First-principles data

Within r2SCAN+rVV10, rhombohedral manganese metasilicate (MnSiO3) [#148] ((0001)-plane biaxial strain: +1.6%) is found to have a calculated smallest direct gap of 3.647 eV. tetragonal ordered ZnSe0.8Te0.2 [#119] ((100)-plane biaxial strain: +2%) was studied in r²SCAN, where its calculated band gap equals 1.30 eV. Within PBEsol, hexagonal SrCaNI [#186] is found to have a static dielectric constant of 15.4. Within r²SCAN, trigonal Zr3Ru2NbN6 [#156] is found to have a density of 8.233 g/cm³, a mean distance to the nearest neighbour of 2.190 Å, a lattice constant a of 3.256 Å, a lattice constant c of 14.34 Å and a mean distance from the Ru site to its 6 nearest neighbours of 2.170 Å.